r2SCAN+rVV10 gives Li2NiFe2O5 [No. 139] a density of 5.01 g/cm³, an energy above competing phases of 122 meV/atom, a cohesive energy of 4.90 eV/atom and a states at Fermi level of 0.09 per eV per atom.

DFT-r2SCAN gives La2FeO2S2 [No. 49] a calculated least direct gap of 1.28 eV.

r2SCAN+U predicts that NaCrVF6 [No. 149] (remark: the magnetic order is undecided) has a net magnetic moment of 0.67 μB per atom.

DFT-r2SCAN gives Nb2VAlB8 [No. 191] a formation energy of -0.58 eV per atom.